DFT results

Compound, System, Method, Remark, Result
amorphous Ta3N5, "reaction Ta-N + CH3OH → Ta-OCH3 + H-N of one molecule with one Ta-N bond, at one 2.11 Å bond picked for a low transition state, with the attacked Ta bonded to 6 N, and the leaving N to 4 Ta at angles of 95°, 119° and 148° to the bond, at the transition state", r2SCAN+rVV10, a learned potential made the glass; other bonds change too; the attacked bond doesn't fully break, Bader charge of the attacked Ta 2.63 e; Bader charge of the leaving N -1.53 e; Bader charge of the molecule's O -1.20 e; Bader charge of the transferred H 0.57 e
amorphous Ta2O5, "reaction Ta-O + H2S → Ta-SH + H-O of one molecule with one Ta-O bond, at one 1.9 Å bond picked as typical, with the attacked Ta bonded to 6 O, and the leaving O to 2 Ta at an angle of 141° to the bond, before the molecule comes", r2SCAN+rVV10, a learned potential made the glass, Bader charge of the attacked Ta 2.90 e; Bader charge of the leaving O -1.15 e